DFT results

Within LDA on r²SCAN+rVV10 geometries, a free-standing ZrO₂ slab (parent phase: monoclinic P21/c, orientation: (001), cation layers: 6) ((2×1) surface supercell, unpassivated, 1 Nb_Zr + 1 N_O per 54 Å², dopants in the central layers) (remark: not checked against measurements) is found to have a Nb dopant solution energy vs. monoclinic NbON taken in and monoclinic ZrO₂ expelled of 0.614 eV per Nb and a magnitude of the change in the vacuum-level step ΔE_vac due to doping of 0.16 eV.